Simulation summary

Within PET-OMat-S (machine-learned potential), YTaN₂O (Pmc2₁, #26) is found to have a V/N of 12.8 Å^3/atom.